[r2SCAN+rVV10] Pb2SO5 (C2/m), -3% uniaxial strain along [010]: mh* (harmonic average over directions) = 1.462 m_0, total energy per atom referenced to zero strain = 3.317 meV/atom, uniaxial stress (tension positive) = -2.343 GPa
[r2SCAN+rVV10] N₂PbSi (P3m1), (0001) in-plane biaxial strain of -1%: mh* (harmonic average over directions) = 0.436 m_0, total energy per atom referenced to zero strain = 3.571 meV/atom, average in-plane stress (σxx + σyy)/2 (tensile > 0) = -3.861 GPa
[RPBE] C₆HfSi₃Zr₂ (P31m) (remark: doubtful): mh* (harmonic average over directions) = 0.375 m_0
[PBE] Sc4GaAlAs6 (P3m1): mh* (harmonic average over directions) = 0.257 m_0
[MS2] ordered Sn₀.₇₅Si₀.₂₅C (P-43m), (001) in-plane biaxial strain of +0.5%: mh* (harmonic average over directions) = 0.500 m_0
[PBEsol] O₂Ti (P6₂22) (remark: doubtful): mh* (harmonic average over directions) = 1.657 m_0 [measured: O2Ti (anatase, I41/amd): hole mass 0.8 m_e (298 K)]
[PBE] ordered Ga₀.₅Al₀.₅As (P3m1): mh* (harmonic average over directions) = 0.143 m_0
[AM05] H₂O₃Te (P1), external pressure of 10 GPa: mh* (harmonic average over directions) = 1.700 m_0
[r2SCAN] ordered Cd₀.₂Hg₀.₂Zn₀.₆S (R3m), (0001) plane strained biaxially by +1.6%, remaining dimensions unchanged: mh* (harmonic average over directions) = 0.422 m_0, total energy per atom referenced to zero strain = 4.770 meV/atom, average in-plane stress (σxx + σyy)/2 (tensile > 0) = 2.276 GPa
[PBEsol] KLaS₄Si (P2₁/m) (remark: doubtful): mh* (harmonic average over directions) = 0.622 m_0
[PBE+D3(BJ)] W3MoSe4Te4 (Pmm2), -1.5% biaxial strain in the (010) plane: mh* (harmonic average over directions) = 0.572 m_0, total energy per atom referenced to zero strain = 6.042 meV/atom, average in-plane stress (σxx + σyy)/2 (tensile > 0) = -2.907 GPa
[optB88-vdW] ordered Cd₀.₅Zn₀.₅Ga₂O₄ (F-43m) (remark: doubtful): mh* (harmonic average over directions) = 2.027 m_0
[PBEsol] Br₃InMn (R3m) (remark: not the ground state; doubtful): mh* (harmonic average over directions) = 0.410 m_0
[PBE] Mg₄O₇Zn₃ (Imm2): mh* (harmonic average over directions) = 2.157 m_0
[PBEsol] Cl₅Cs₃Zn (I4/mcm), [100] axis strained uniaxially by +1.5% (remark: doubtful): mh* (harmonic average over directions) = 2.173 m_0
[r2SCAN+D3(BJ)] Al₂GaN₃ (P3m1), [0001] axis strained uniaxially by +3% (remark: doubtful): mh* (harmonic average over directions) = 0.573 m_0
[r2SCAN] ordered Sr₀.₅Ca₀.₅HfO₃ (I-42m), (001) in-plane biaxial strain of -1.2% (remark: doubtful): mh* (harmonic average over directions) = 0.865 m_0
[PBEsol] moissanite-6H (CSi), (0001) in-plane biaxial strain of +1%: mh* (harmonic average over directions) = 0.615 m_0, total energy per atom referenced to zero strain = 3.720 meV/atom, average in-plane stress (σxx + σyy)/2 (tensile > 0) = 5.719 GPa [measured: CSi (6H, P63mc): hole mass 1 m_e (p-type, Hall measurements)]
[GFN1-xTB (tight binding)] ordered CuCl₀.₆Br₀.₄ (Immm) (remark: doubtful): mh* (harmonic average over directions) = 2.658 m_0
[PBEsol] MgO₃Si (C2/m): mh* (harmonic average over directions) = 2.646 m_0
[PBEsol] InN₂Y (Cm), (010) in-plane biaxial strain of +1.2%: mh* (harmonic average over directions) = 0.548 m_0, total energy per atom referenced to zero strain = 3.959 meV/atom, average in-plane stress (σxx + σyy)/2 (tensile > 0) = 4.032 GPa
[GLLB-SC] ordered Mg₀.₅Cd₀.₂₅Hg₀.₂₅Te (Cm), (010) in-plane biaxial strain of -1%: mh* (harmonic average over directions) = 0.413 m_0
[PBE+D3(BJ)] STeW (Cm), [100] axis strained uniaxially by -2.4%: mh* (harmonic average over directions) = 0.952 m_0, total energy per atom referenced to zero strain = 1.897 meV/atom, uniaxial stress (tension positive) = -1.245 GPa
[LDA] ordered Sn₀.₅Ge₀.₅S (Pmn2₁): mh* (harmonic average over directions) = 0.310 m_0
[PBEsol] ordered CuIn₀.₂₅Ga₀.₇₅O₂ (P-3m1), +0.75% shear deformation between [11-20] and [0001] (remark: doubtful): mh* (harmonic average over directions) = 3.175 m_0
[rSCAN] ordered Ba₀.₅Ca₀.₅HfO₃ (Fm-3m), using the BaCaTi₂O₆ cell parameters (remark: doubtful): mh* (harmonic average over directions) = 1.151 m_0
[LDA] LaB2O4Cl (P-1), at 12 GPa (remark: doubtful): mh* (harmonic average over directions) = 2.043 m_0
[PBEsol] Te₂W, freestanding sheet: mh* (harmonic average over directions) = 0.419 m_0
[r2SCAN] HfNO₂Y (Pmma): mh* (harmonic average over directions) = 0.514 m_0
[rev-vdW-DF2] GeO₄Sn₂Zn (Cm), external pressure of 2 GPa: mh* (harmonic average over directions) = 2.139 m_0
[LDA] GeO₈Si₂Ti (Immm), (100) in-plane biaxial strain of -2%: mh* (harmonic average over directions) = 1.348 m_0
[rev-vdW-DF2] Br₂I₂PbSn (R3m) (remark: doubtful): mh* (harmonic average over directions) = 0.996 m_0